TiCa$_2$O$_4$ in Fd-3m (temperature: 300) was studied in DFT (r2SCAN), where its lattice thermal conductivity along the most conductive direction at 300 K (BTE, r2SCAN) equals 13.12 W/m·K, its lattice contribution to the thermal conductivity at 300 K (directional average, single isotope per element, r2SCAN + BTE) equals 13.27 W/m·K, its 4-phonon to total scattering rate ratio for heat-carrying modes (phonon BTE, r2SCAN, 300 K) equals 4.2 %, its thermal-conductivity-weighted median phonon mean free path at 300 K from r2SCAN BTE calculations equals 57.2 nm, its r2SCAN-BTE κ$_l$ ∥ a at 300 K equals 13.12 W/m·K and its lattice thermal cond. κ$_{latt}$ ∥ b (T = 300 K, r2SCAN, Boltzmann eq.) equals 13.12 W/m·K.
Zn2Be11S12 in C2 (temperature: 300) was studied in DFT (r2SCAN), where its lattice thermal conductivity along the most conductive direction at 300 K (BTE, r2SCAN) equals 31.92 W/m·K, its lattice contribution to the thermal conductivity at 300 K (directional average, single isotope per element, r2SCAN + BTE) equals 23.61 W/m·K, its 4-phonon to total scattering rate ratio for heat-carrying modes (phonon BTE, r2SCAN, 300 K) equals 9.1 %, its thermal-conductivity-weighted median phonon mean free path at 300 K from r2SCAN BTE calculations equals 42.2 nm, its r2SCAN-BTE κ$_l$ ∥ a at 300 K equals 31.84 W/m·K and its lattice thermal cond. κ$_{latt}$ ∥ b (T = 300 K, r2SCAN, Boltzmann eq.) equals 31.02 W/m·K.
Within DFT (r2SCAN), TiGeO$_4$ in Cmmm (temperature: 300) is found to have a lattice thermal conductivity along the most conductive direction at 300 K (BTE, r2SCAN) of 28.48 W/m·K, a lattice contribution to the thermal conductivity at 300 K (directional average, single isotope per element, r2SCAN + BTE) of 19.85 W/m·K, a 4-phonon to total scattering rate ratio for heat-carrying modes (phonon BTE, r2SCAN, 300 K) of 7.4 %, a thermal-conductivity-weighted median phonon mean free path at 300 K from r2SCAN BTE calculations of 24.8 nm, a r2SCAN-BTE κ$_l$ ∥ a at 300 K of 13.74 W/m·K and a lattice thermal cond. κ$_{latt}$ ∥ b (T = 300 K, r2SCAN, Boltzmann eq.) of 16.40 W/m·K.
NiBeO$_2$ in P4$_2$/mmc (temperature: 300, grain: 20) was studied in DFT (r2SCAN), where its lattice thermal conductivity along the most conductive direction at 300 K (BTE, r2SCAN) equals 156.41 W/m·K, its lattice contribution to the thermal conductivity at 300 K (directional average, single isotope per element, r2SCAN + BTE) equals 154.73 W/m·K, its 4-phonon to total scattering rate ratio for heat-carrying modes (phonon BTE, r2SCAN, 300 K) equals 3.1 %, its thermal-conductivity-weighted median phonon mean free path at 300 K from r2SCAN BTE calculations equals 129.4 nm, its r2SCAN-BTE κ$_l$ ∥ a at 300 K equals 156.41 W/m·K and its lattice thermal cond. κ$_{latt}$ ∥ b (T = 300 K, r2SCAN, Boltzmann eq.) equals 156.41 W/m·K.